At the HSE06@PBE level, the (010) face of Ge2N2O (space group Cmc21) (film 11.6 angstroms in thickness) shows a VBM depth below vacuum of 7.50 eV.